Computed values

Ru2GeSi [Fm-3m] | GGA-PBEsol | DOS within ~0.2 eV of E_F 0.177 states/eV per atom | average electron speed at the Fermi level 8.563 10⁵ m/s | VRH shear modulus G 102.0 GPa | E_Hill 270.5 GPa | elastic modulus C11 485.7 GPa | elastic modulus C12 143.8 GPa
NbO-type WN | HSE | DOS within ~0.2 eV of E_F 0.203 states/eV per atom
TaZr2Si2 [P4/mbm] | mBEEF | DOS within ~0.2 eV of E_F 0.374 states/eV per atom
Sr2AuCu [R3m] | HSE | DOS within ~0.2 eV of E_F 0.443 states/eV per atom
Lu3C2 [P-3m1] | optB88-vdW | DOS within ~0.2 eV of E_F 0.574 states/eV per atom
Ni2HfLaGe2 [P-3m1], on the lattice of LaTiNi2Ge2 | DFT-LDA | DOS within ~0.2 eV of E_F 0.539 states/eV per atom
Zr4N3 [Cmmm] | r2SCAN+D3(BJ) | DOS within ~0.2 eV of E_F 0.372 states/eV per atom
AlFe3 [Fm-3m], +2% biaxial strain in the (001) plane, other dimensions held | HSE12s (remark: doubtful: the cells may be in different spin or electronic states, so their differences needn't come from the stated change) | DOS within ~0.2 eV of E_F 0.222 states/eV per atom | spin polarization around the Fermi energy -2.26 % | largest local spin magnetic moment μ_spin 3.415 Bohr magnetons | strain energy per atom 8.849 meV per atom | average in-plane normal stress (+ tensile, − compressive) 5.176 GPa; vs lab value: unstrained AlFe3 (DO3, Fm-3m): ordered moment = 2.18 μB (for Fe, 300 K, Fe_II site, spin moment, corrected to perfect atomic order)
BAlNAs [R3m] | GGA-PBEsol | DOS within ~0.2 eV of E_F 0.177 states/eV per atom
Al3ZrHf2 [Cmmm], on the lattice of Hf2ZrIn3 | r²SCAN | DOS within ~0.2 eV of E_F 0.695 states/eV per atom
Au2AgSn2 [P3m1] | HSE | DOS within ~0.2 eV of E_F 0.302 states/eV per atom
Al3Ni [Pmmm] | BEEF-vdW | DOS within ~0.2 eV of E_F 0.433 states/eV per atom
WNi3In2 [P4/mmm], on the lattice of WNi3Mg2 | TPSS | DOS within ~0.2 eV of E_F 0.654 states/eV per atom
GaTi2O [R3m] | GGA-PBEsol | DOS within ~0.2 eV of E_F 0.642 states/eV per atom | average electron speed at the Fermi level 2.147 10⁵ m/s | VRH shear modulus G 77.00 GPa | E_Hill 200.4 GPa | elastic modulus C11 272.4 GPa | elastic modulus C12 82.33 GPa
Ti2MoRu [Fm-3m] | optB88-vdW+SOC | DOS within ~0.2 eV of E_F 0.991 states/eV per atom
GaZn2Sc3 [P4/mmm] | r²SCAN | DOS within ~0.2 eV of E_F 0.701 states/eV per atom | unscreened plasma energy averaged over polarisation directions 3.710 eV | basal-plane Drude plasma energy ħω_p 3.752 eV | c-axis Drude plasma frequency 3.623 eV | direction-averaged resistivity scaling figure of merit (ρ_0λ) 14.67 10⁻¹⁶ Ω m² | resistivity–mean free path product in the basal plane 14.26 10⁻¹⁶ Ω m²